Computed values

r2SCAN+rVV10 gives Ce2 Nd1 Rb3 S6 (C2/m) a nearest neighbours (Nd–S) of 2.87 Å, a nearest neighbours (Ce–S) of 2.88 Å and a nearest neighbours (Rb–S) of 3.34 Å.

r2SCAN+U gives Zn2NiV3O8 (C2) a mean electron mass of 19.00 electron masses.

r²SCAN predicts that KCu2(SO4)2(OH)·H2O (Cm) has a distance to the next valence band of its spin of 0.32 eV.

r²SCAN gives La2Mg16Sn (R3m) a plasma frequency of 2.73 eV, a rms Fermi velocity of 4.67 ×10⁵ m/s, a resistivity times mean free path of 32.9 ×10⁻¹⁶ Ω m², a lowest plasma frequency of 2.67 eV, a highest plasma frequency of 2.83 eV and a resistivity times mean free path along best axis of 30.3 ×10⁻¹⁶ Ω m².